Simulation summary

Compound & System & Theory & Remark & ΔG_rxn at 25 °C [kJ mol⁻¹] \\
\hline
aqueous reaction H10F2N4Si4 (SMILES F[Si]1(F)N[SiH2]N[SiH2]N[SiH2]N1) + H3PO4 → SiF2(OP(O)(OH)2)(NHSiH2NHSiH2NHSiH2NH2) & purely implicit solvation in pure water, undissociated molecules at 1 M & DLPNO-CCSD(T)/CBS//B3LYP-D4 plus ωB97M-V/SMD solvation & checked against only a few measurements & -35.4 \\
the aqueous reaction H2O2 + Si(OH)3(Ge(SiH3)3) → H2O + Si(OH)3(OGe(SiH3)3) & undissociated molecules at 1 mol/L in pure water, no explicit solvent & DLPNO-CCSD(T)/CBS//B3LYP-D4 plus ωB97M-V/SMD solvation & checked against only a few measurements & -446.1 \\
transformation of SiF3(SiH2SiH3) plus H2O into SiF3(OH) plus Si2H6 under aqueous conditions & purely implicit solvation in pure water, undissociated molecules at 1 M & LC-ωPBE-D3(BJ)/SMD//B3LYP-D4 & checked against only a few measurements & -103.7 \\
transformation of Br2 plus GeH2(SiH3)2 into SiH3Br plus GeH2Br(SiH3) under aqueous conditions & purely implicit solvation in pure water, undissociated molecules at 1 M & ωB97M-V/C-PCM//B3LYP-D4 & checked against only a few measurements & -250.8 \\